DFT results

r2SCAN predicts that an In atom (bonded to 6 O; 3.74 Å from the defect) at an O vacancy (charge +2; the missing O was bonded to 1 In and 2 Ga; nearest metals Ga at 2.6 Å, In at 2.7 Å, In at 2.9 Å, Ga at 2.9 Å and Ga at 3.5 Å) in amorphous In-Ga-O with In:Ga = 2:1 (remark: not checked against measurements; a learned potential made the glass; includes a lasting rearrangement of the glass; without the cell's charged background, about 0.2 eV higher per unit of positive charge; with the core hole its sign may differ) has an initial-state ΔBE(In 1s) vs. the In mean in the defect-free film of 0.53 eV and a defect-induced initial-state shift in the In 1s binding energy of the same atom of -0.06 eV.
r2SCAN predicts that an In atom (bonded to 6 O; 3.60 Å from the defect) at an O vacancy holding one H (charge -1; as H on metal; the missing O was bonded to 2 In and 2 Ga; nearest metals Ga at 1.7 Å, Ga at 1.9 Å, In at 2.9 Å, In at 3.4 Å and In at 3.4 Å) in In-Ga-Zn oxide (amorphous, 3:2:1 metal atomic ratio) (remark: not checked against measurements; a learned potential made the glass; it may ionize in a larger cell; metals trap two of the electrons, and in HSE06 such forms are almost never as stable as charge +1; includes a lasting rearrangement of the glass; without the cell's charged background, about 0.2 eV higher per unit of positive charge; with the core hole its sign may differ) has an initial-state ΔBE(In 1s) vs. the In mean in the defect-free film of 0.52 eV and a defect-induced initial-state shift in the In 1s binding energy of the same atom of 0.12 eV.